Simulation summary

* 2H-WS₂ in P6₃/mmc, C_S–C_S, 2H polytype at the experimental lattice, D3h defect in the 0 charge state: DFT (PBEsol) C–C bond length at the defect 1.754 angstrom
* H interstitial defect in the vicinity of the orthorhombic HfO₂(100)/a-SiO₂ interface, depth of 2.8 Å in amorphous SiO₂ from interface 2, 1 O neighbor(s) in charge state +1, 1 Hf and 1 Si neighbor(s) in charge state -1: HSE06 hybrid DFT (remark: one site in one model; one charge is only metastable; its depth differs with its charge; this method missed its lab check; includes rebonding) 1D configuration coordinate offset ΔQ, charge states +1/0 6.8 amu^½ Å
* β-Si₃N₄(0001) terminated with 6.0 NH₂ and 6.0 NH groups per nm², reaction B-N-H* + AlCl3 → B-N-AlCl2* + HCl (next cycle's ligand exchange; following N-H* + BCl3 → N-BCl2* + HCl and then N-BCl2* + NH3 → N-BCl(NH2)* + HCl and then N-BCl(NH2)* + NH3 → N-B(NH2)2* + HCl; the grafted B is bonded to one NH of the surface), 1.50 nm² supercell: RPBE//r2SCAN+rVV10 (remark: r2SCAN+rVV10 missed its lab check on barriers) activation energy from the adsorbed state 0.54 eV, saddle-point energy relative to the reactant asymptote -0.34 eV, transition-state energy relative to the adsorbed products 0.05 eV, effective barrier with desorption included (largest climb from any state to a later one along the reaction path) 0.71 eV
* N replacing O near the interface of an amorphous SiO₂ layer on amorphous InGaZnO₄, 3.0 angstroms inside the InGaZnO₄ (amorphous) from interface 1: HISS (remark: one site in one model; shallow levels aren't counted; includes a wider rearrangement of the stack; its depth differs with its charge) stable charge state q at EF = EV (amorphous InGaZnO₄) 7 e, q(EF = E_CBM), a-InGaZnO₄ -1 e